* tetragonal VMo4Ge3 (space group #140), (101) face, 4.3-Å-thick slab: DFT-r2SCAN DOS near EF (about ±0.2 eV) 0.514 states/eV per atom
* tetragonal Sc2IrPt (space group #123), (110) face, 4.5-Å-thick slab: DFT (LDA) (remark: doubtful) DOS near EF (about ±0.2 eV) 0.623 states/eV per atom
* tetragonal Zr2N (space group #141), (001) face, 9.5-Å-thick slab: DFT-HSE06 DOS near EF (about ±0.2 eV) 0.358 states/eV per atom
* rhombohedral V3C2 (space group #167): rMS-RPBEl DOS near EF (about ±0.2 eV) 0.644 states/eV per atom
* monoclinic NbWS2Se2 (space group #12), two-dimensional crystal, 1-layer slab: mTASK DOS near EF (about ±0.2 eV) 0.399 states/eV per atom
* Ta4MoC4 (space group I4/m), (100) surface, 6.9 Å film: DFT-PBEsol DOS near EF (about ±0.2 eV) 0.556 states/eV per atom
* Zr5Fe4Rh (space group P4/mmm), (110) surface, 8.9 Å film: DFT-PBEsol DOS near EF (about ±0.2 eV) 0.894 states/eV per atom, spin polarization near EF -30.17 %, highest spin magnetic moment among all atomic sites 1.047 Bohr magnetons
* trigonal FeCo8Ni3 (space group #162), (10-10) face, 7.4-Å-thick slab: DFT-r2SCAN DOS near EF (about ±0.2 eV) 0.893 states/eV per atom, spin polarization near EF -60.51 %, highest spin magnetic moment among all atomic sites 2.864 Bohr magnetons
* PdAuIn2 (space group P-3m1), (10-10) surface, 10.9 Å film: DFT-PBEsol DOS near EF (about ±0.2 eV) 0.470 states/eV per atom
* Ta3MoGa2C2 (space group P3m1): HISS+SOC DOS near EF (about ±0.2 eV) 0.312 states/eV per atom
* Mg2BiN (space group R-3m), (11-20) surface, 9.9 Å film: r2SCAN+D4 DOS near EF (about ±0.2 eV) 0.341 states/eV per atom
* cubic Nb3Rh (space group #225), (110) face, 9.0-Å-thick slab: HISS+SOC DOS near EF (about ±0.2 eV) 0.610 states/eV per atom
* LaRhSn3 (space group I4mm), (100) surface, 4.7 Å film: HISS+SOC (remark: doubtful) DOS near EF (about ±0.2 eV) 0.643 states/eV per atom
* Ra2AuO3 (space group Immm): BEEF-vdW DOS near EF (about ±0.2 eV) 0.078 states/eV per atom
* orthorhombic IrGaGe2 (space group #63), (010) face, 12.8-Å-thick slab: DFT-HSE06 DOS near EF (about ±0.2 eV) 0.293 states/eV per atom
* monoclinic tungsten diphosphide (space group #12), (010) face, 6.3-Å-thick slab: SOGGA DOS near EF (about ±0.2 eV) 0.591 states/eV per atom
* Ba2Pd6GaAl (space group R-3), (11-20) surface, 10.0 Å film: DFT-PBEsol DOS near EF (about ±0.2 eV) 0.422 states/eV per atom
* SmCoGe, (100) film, about 11 Å thick, with Si for the outermost Ge: DFT-PBEsol (remark: doubtful) DOS near EF (about ±0.2 eV) 3.343 states/eV per atom, spin polarization near EF 85.80 %, highest spin magnetic moment among all atomic sites 5.586 Bohr magnetons
* YCo2AlC (space group Cmcm), (100) surface, 5.7 Å film: r2SCAN+rVV10 DOS near EF (about ±0.2 eV) 0.711 states/eV per atom
* NiAs-type scandium monotelluride (space group #194), (11-20) face, 18.2-Å-thick slab: r2SCAN+SOC DOS near EF (about ±0.2 eV) 0.718 states/eV per atom
* CaPdBi (space group Pnma), (100) surface, 7.4 Å film: r2SCAN+SOC DOS near EF (about ±0.2 eV) 0.648 states/eV per atom
* hexagonal RuRh3 (space group #194), (0001) face, 6.5-Å-thick slab: GAM (remark: doubtful) DOS near EF (about ±0.2 eV) 2.139 states/eV per atom
* Y3ScAg2 (space group P4/mmm), (101) surface, 6.8 Å film: r2SCAN+D3(BJ)-ATM DOS near EF (about ±0.2 eV) 1.202 states/eV per atom
* tetragonal Nb2Rh (space group #140), (100) face, 12.4-Å-thick slab: r2SCAN+SOC DOS near EF (about ±0.2 eV) 1.056 states/eV per atom
* tetragonal Sc5ZrAu4 (space group #123), (101) face, 9.8-Å-thick slab: DFT-HSE06 DOS near EF (about ±0.2 eV) 0.732 states/eV per atom
* orthorhombic Ca3Ga2Ge2 (space group #71): r2SCAN+SOC DOS near EF (about ±0.2 eV) 0.236 states/eV per atom
* tetragonal MgPd5Zn2 (space group #139), (100) face, 10.2-Å-thick slab: DFT-HSE06 DOS near EF (about ±0.2 eV) 0.152 states/eV per atom
* monoclinic Y3Sc2 (space group #15), (001) face, 4.1-Å-thick slab: N12 DOS near EF (about ±0.2 eV) 2.441 states/eV per atom
* rhombohedral LaAgAl4Ge2 (space group #166), (10-10) face, 4.9-Å-thick slab: DFT-HSE06 DOS near EF (about ±0.2 eV) 0.485 states/eV per atom
* hexagonal RhSn (space group #194), (10-10) face, 10.1-Å-thick slab: DFT-HSE06 (remark: doubtful) DOS near EF (about ±0.2 eV) 0.253 states/eV per atom
* tetragonal TiAl8 (space group #139), (100) face, 8.6-Å-thick slab: DFT-PBEsol (remark: doubtful) DOS near EF (about ±0.2 eV) 0.659 states/eV per atom
* cubic ZrRuFeSn (space group #216): BEEF-vdW DOS near EF (about ±0.2 eV) 0.167 states/eV per atom, mean Fermi speed 1.948 10⁵ m/s